Rh4FeZr (space group F-43m, #216) by r²SCAN -> magnetic moment per atom 0.8 Bohr magnetons per atom
Ba4Ta2O9 (space group P63/m), -2.4% uniaxial strain along [1-100] by HSE -> mean lateral strain ε_lat 0.823 %
Ag2AsF8 (space group C2/m, #12) by rev-vdW-DF2 -> V/N 15 Å³/atom
Ti3Sr4O10 (space group I4/mmm, #139), strained +4.5% in shear between [110] and [001] by vdW-DF-C09 -> computed minimum direct band gap 2.117 eV
HgCaKSb (space group P-43m, #215), cell parameters taken from KBaHgSb by r²SCAN (remark: doubtful) -> directional harmonic mean hole mass ⟨1/m_h*⟩⁻¹ 0.654 m_0
Zn2HgMgTeSe3 (space group Cm, #8), ordered Cm structure with 50% unlike-atom pairs by HSE -> total energy minus that of the Cm configuration in which 67% of pairs are unlike -4.933 meV atom⁻¹
Co7RuTa4 (space group P2/m, #10), under biaxial strain of +2.4% in the (001) plane, other dimensions fixed by GGA-PBEsol -> ⟨d_NN⟩ 2.501 Å, shortest Co–neighbor distance in the first coordination shell 2.365 Å, first-shell Co bond distance (max.) 2.926 Å
RuAc2NaSe6 (space group Fm-3m, #225) by r²SCAN (remark: not the ground state) -> maximum atom-resolved spin moment 1.486 Bohr magnetons
Zn2Ag2Sr3Sb4 (space group P-3m1, #164) by optPBE-vdW -> V/N 29 Å³/atom
InCoRhTi (space group I-4m2, #119) by GGA-PBEsol -> D(E) averaged from about 0.4 eV below to about 0.4 eV above E_F 0.630 states/eV per atom, maximum atom-resolved spin moment 1.034 Bohr magnetons
Sb3AsS3 (space group R-3m, #166), +1.5% (0001) biaxial strain by r2SCAN+D3(BJ) -> D(E) averaged from about 0.4 eV below to about 0.4 eV above E_F 0.087 states/eV per atom, elastic strain energy 3.499 meV atom⁻¹, average of the two in-plane principal stresses (tension taken as positive) 1.468 GPa
V3B4 (space group Immm), +3% uniaxial strain along [001] by MACE-MPA-0 (machine-learned potential) -> elastic strain energy 14.25 meV atom⁻¹, uniaxial normal stress (compression negative) 17.44 GPa
TiAl8 (space group I4/mmm) by optPBE-vdW -> lowest zone-center optical phonon frequency (negative if imaginary) 100.7 cm^-1
ReIr3 (space group P63/mmc) by SevenNet-0 (machine-learned potential) -> ΔE_f -0.2 eV/atom
Al4Ru2PtCo (space group P4mm, #99) by r²SCAN -> V/N 13 Å³/atom
Cd6S2Se3Te (space group Cm, #8), -0.8% (001) biaxial strain by GGA-PBEsol -> elastic strain energy 0.701 meV atom⁻¹, average of the two in-plane principal stresses (tension taken as positive) -0.479 GPa
Cd4MgS4Te (space group R3m, #160), [0001] axis strained uniaxially by +2.4% by HSE -> computed band gap 0.7 eV
Al4Ni2PtNb (space group R3m, #160) by SevenNet-0 (machine-learned potential) -> V/N 14 Å³/atom
MoTiS2Se2 (space group P3m1, #156), [11-20] axis strained uniaxially by +1.5% by MGGAC -> D(E) averaged from about 0.2 eV below to about 0.2 eV above E_F 0.246 states/eV per atom
Ni3Ta (space group Pm-3m, #221), cell parameters taken from TaRh3 by PBEsol+DMFT -> computed band gap 0.0 eV
Mn2Co3Ge (space group P-3m1) by r²SCAN -> lattice parameter along the a axis 4.014 Å, c 4.940 Å, density 8.655 g/cm3, ⟨d_NN⟩ 2.456 Å
Ag4V (space group C2/m, #12) by HSE (remark: doubtful: it includes the strain energy of another functional's geometry) -> ΔE_f 0.1 eV/atom
PdCo2GeSi2 (space group P4/mmm, #123) by r²SCAN -> V/N 12 Å³/atom
MnCaSb2 (space group P4/nmm, #129), -1.5% (001) biaxial strain by GGA-PBEsol -> magnetic moment per atom 0.0 Bohr magnetons per atom